Computed values

langbeinite-type K2Mg2Be3F12 | r2SCAN + SOC | VB spin splitting 8 meV | CB spin splitting 0.00 meV
monoclinic C13H9BF2N2O in Cc, monoclinic | r2SCAN + SOC | VB spin splitting 0.00 meV | CB spin splitting 0.00 meV
tetragonal Ba3O(CO4) in I4/mcm, tetragonal | r2SCAN + SOC | VB spin splitting 0.00 meV | VB spin-splitting coefficient α 0.00 eV Å | CB spin splitting 0.00 meV | conduction band spin splitting parameter α_c 0.00 eV Å
KNaWS4 in P21/m | r2SCAN + SOC | VB spin splitting 0.00 meV | VB spin-splitting coefficient α 0.00 eV Å | CB spin splitting 0.00 meV | conduction band spin splitting parameter α_c 0.00 eV Å
monoclinic C16H14NPS2 in Pc, monoclinic | r2SCAN + SOC | VB spin splitting 0.00 meV | CB spin splitting 2 meV
LiGaI4 in P21/c | r2SCAN + SOC | VB spin splitting 0.00 meV | VB spin-splitting coefficient α 0.00 eV Å | CB spin splitting 0.00 meV | conduction band spin splitting parameter α_c 0.00 eV Å
C10H15NO3 in P21 | r2SCAN + SOC | VB spin splitting 0.00 meV | CB spin splitting 0.00 meV
orthorhombic Fr5HCl4 in Immm, orthorhombic | r2SCAN + SOC | VB spin splitting 0.00 meV | VB spin-splitting coefficient α 0.00 eV Å | CB spin splitting 0.00 meV | conduction band spin splitting parameter α_c 0.00 eV Å